Simulation summary

Within PBEsol, the band of the antisymmetric deformation of SiH3 bonded to C (mixed with the umbrella of SiH3 bonded to C; 2 modes per cell) at the reacting site after the step SiH4(g) → SiH3* + H* (at the two atoms of one dimer (bare Si and bare C)) on clean 2×1-reconstructed Si(001) surface (A_cell = 2.4 nm²) (remark: another conformer than in r2SCAN+rVV10; the product may have lower forms) is found to have an intensity-weighted centroid of the harmonic frequencies of 883 cm⁻¹.